DFT results

BaPd$_8$O$_{16}$ (space group Pc)
functional: r2SCAN
density of states at the Fermi energy: 0.32 per eV per atom